First-principles data

According to AM05, Ta2TiSiC4 [P3m1, No. 156] has a D(E) averaged from about 0.4 eV below to about 0.4 eV above EF of 0.406 states/eV per atom. At the PET-OMat-S (machine-learned potential) level, LaCu3 [P63/mmc, No. 194] shows a stiffness matrix element C44 of 31.35 GPa, a Γ-point frequency of the computational cell's topmost phonon branch of 203.8 1/cm and a polycrystalline Poisson's ratio ν (Hill average) of 0.397. According to SG4, Co3Si [P63/mmc, No. 194] has a D(E) averaged from about 0.4 eV below to about 0.4 eV above EF of 1.353 states/eV per atom. According to rev-vdW-DF2, Al2Sn2Si2O11 [P-1, No. 2] has a direction-averaged hole mass mh (harmonic mean) of 3.200 mₑ. At the r²SCAN level, CsKAgSb [Ama2, No. 40] shows an atomic volume of 38.9 Å3/atom. According to MS1, Ga substituting for Sn in Mg2SnSiP4 [I-4] (1 in 8) (remark: doubtful: it includes the strain energy of another functional's geometry) has a substitution energy E_sub of 0.68 eV. At the r²SCAN level, CrMoPt2Ni12 [Cmmm, No. 65] shows a D(E) averaged from about 0.4 eV below to about 0.4 eV above EF of 1.189 states/eV per atom, a spin polarization ratio near the Fermi energy of -31.39 %, a highest spin magnetic moment among all atomic sites of 2.890 μB and a mixing enthalpy with respect to Fmmm CrPtNi6 and Fmmm MoPtNi6 of 7.025 meV/atom. At the HSE level, In2PBi(110) surface [I-42d, No. 122] (6.7-Å-thick slab) shows a calculated band gap Eg of 0.68 eV. According to r²SCAN, Ta2VO6(11-20) surface [P-31m, No. 162] (10.3-Å-thick slab) has an ionisation energy of 4.53 eV. At the HSE level, YAlN2(010) surface [Pna21, No. 33] (10.5-Å-thick slab) shows a calculated band gap Eg of 3.01 eV. According to GGA-PBEsol, a Cd dopant on a Mg site (14-fold site) in Mg3La4Ge [P4/mmm, No. 123] (1 of 12 replaced) has a substitution energy E_sub of -0.44 eV. According to r²SCAN, a Ca dopant on a Sc site in ScAg2CoF7 [Imma, No. 74] (1 of 4 replaced) (remark: not the ground state) has a M_tot per cell of 13 μB and a highest spin magnetic moment among all atomic sites of 2.847 μB. According to HSE, ThPtAl(10-10) surface [P-62m, No. 189] (18.7-Å-thick slab) has a calculated band gap Eg of 0.00 eV. According to r2SCAN+D4, delafossite CuGaO2(10-10) surface (4.3-Å-thick slab) has a workfunction of 5.49 eV. According to r2SCAN+SOC, a Pb dopant on a Bi site in ZrPd6Bi [P4/mmm, No. 123] (1 of 4 replaced) has a D(E) averaged from about 0.4 eV below to about 0.4 eV above EF of 0.353 states/eV per atom. At the PBEsol+DMFT level, a Br dopant on a S site in Sc3CrS6 [R-3, No. 148] (Br doping level: 4.17%) shows a maximum PM-phase persistent d-shell moment of 3.835 μB and a largest instantaneous d-shell moment m_inst of 3.958 μB. According to r²SCAN, the (010) surface of Cd3HgS3Se [Cm] (4.2 Å film) has an ionisation energy of 6.18 eV. At the vdW-DF3-opt1 level, Au5Ag4Zn4 [P-1] (remark: doubtful) shows a D(E) averaged from about 0.4 eV below to about 0.4 eV above EF of 0.309 states/eV per atom. At the GGA-PBEsol level, a Zr dopant on a U site in UReB3 [P63/mmc, No. 194] (1 of 6 replaced) shows a substitution energy E_sub of -0.23 eV. According to RS-DDH, a neutral F vacancy in ordered Ba0.75Ca0.25F2 [I4/mmm, No. 139] (24-site supercell) has a calculated largest gap near EF of 7.058 eV, a calculated gap between the highest occupied and lowest unoccupied levels of 2.738 eV, a M_tot per cell of 1 μB and a highest spin magnetic moment among all atomic sites of 0.034 μB. At the r²SCAN level, the (100) surface of RuCo2CuAl4 [I4/mmm] (3.9 Å film) (remark: doubtful) shows a D(E) averaged from about 0.2 eV below to about 0.2 eV above EF of 0.236 states/eV per atom. According to HSE, FePt2Zn(110) surface [P4/mmm, No. 123] (5.9-Å-thick slab) (remark: doubtful: it includes the strain energy of another functional's geometry) has a surface energy γ of 1.80 J m-2. At the MS-PBEl level, AgSO4(100) surface [I-4, No. 82] (8.8-Å-thick slab) shows a D(E) averaged from about 0.2 eV below to about 0.2 eV above EF of 0.611 states/eV per atom. At the r²SCAN level, ordered Cd0.8Hg0.2Se0.2Te0.8 [Cm, No. 8] shows an atomic volume of 33.9 Å3/atom.